DFT results

Task: estimate the r2SCAN+rVV10 result for an antipolar o-Hf₀.₅Zr₀.₅O₂ (011) film (Pbca, freestanding, 8 cation layers thick) (indices in the a, b, c = 10.0, 5.2, 5.1 Å setting, Hf/Zr alternating plane by plane, after adsorption of 6 H₂O per side per 73 Å² cell) (remark: not checked against measurements; some molecules are loosely bound and turn easily; sensitive to the arrangement of H).
Answer: bond length averaged over cation layer 7 counting inward from the surface with the higher vacuum level E_vac 2.142 Å and bond length averaged over cation layer 8 counting inward from the surface with the higher vacuum level E_vac 2.135 Å